1. MoRu2Ni (space group P4/mmm), on the lattice of NbRu2Ni: r²SCAN electronic DOS in a window of about ±0.2 eV centered on the Fermi energy 0.661 states/eV per atom, avg. Fermi velocity vF 4.571 10⁵ m/s, max. atomic spin moment ms 0.000 Bohr magnetons
2. MgCdSSe (space group R3m, #160), +1.5% [0001] uniaxial strain: DD-r2SCANH calculated direct band gap 2.823 eV
3. Ta3WS6 (space group R3, #146): TM (remark: doubtful: the average over energy may be far from the value at the Fermi level itself, and can even change the other way) electronic DOS in a window of about ±0.2 eV centered on the Fermi energy 0.521 states/eV per atom
4. PbMoF6 (space group P312, #149), -3% [0001] uniaxial strain: r²SCAN atomic volume 17 Å³ per atom
5. VMnIrNi (space group Pmmm, #47): N12 (remark: doubtful) electronic DOS in a window of about ±0.2 eV centered on the Fermi energy 0.836 states/eV per atom, avg. Fermi velocity vF 3.197 10⁵ m/s, spin polarization near the Fermi level 3.40 %, max. atomic spin moment ms 1.707 Bohr magnetons
6. NbW3Se7Te (space group P3m1, #156): HSE06+D3(BJ) (remark: doubtful: it includes the strain energy of another functional's geometry) E_form -0.6 eV/atom
7. β-Mn-type Mo3Al2C, (110) in-plane biaxial strain of +3%: r²SCAN crystal density 7.040 g cm⁻³, mean nearest-neighbour distance 2.301 angstrom, smallest first-neighbour distance of molybdenum 2.152 angstrom, longest center-to-vertex distance in the Mo coordination polyhedron 2.212 angstrom, strain along the (110) plane normal -2.400 %
8. MgZn3Cd6S2Te8 (space group P1): HSE lattice parameter a 7.679 angstrom, cell parameter along the b axis 7.680 angstrom, unit-cell edge length c 11.74 angstrom, crystal density 5.320 g cm⁻³, mean nearest-neighbour distance 2.616 angstrom
9. CrPd6In (space group P4/mmm, #123), +1% [100] uniaxial strain: PBEsol+DMFT calculated band-gap energy 0.0 eV
10. InAl5As5Sb (space group Cm, #8), -0.8% [010] uniaxial strain: B1WC calculated direct band gap 1.705 eV
11. HSbTe2 (space group C2/m, #12): HSE06+D3 calculated direct band gap 1.092 eV
12. Sn2GePb5 (space group Imm2, #44): GGA-PBEsol atomic volume 37 Å³ per atom
13. BaGaGeF (space group P4/nmm, #129): r²SCAN (remark: doubtful) electronic DOS in a window of about ±0.2 eV centered on the Fermi energy 0.094 states/eV per atom
14. Cu4Zn2SiGeSe4Te4 (space group Amm2, #38): r²SCAN atomic volume 24 Å³ per atom
15. Hf3Br2Cl4 (space group P3m1, #156), (0001) in-plane biaxial strain of -1.5%: r2SCAN+D3(BJ) atomic volume 22 Å³ per atom
16. Hf4AlCN4 (space group I4mm, #107): MS0 E_form -1.5 eV/atom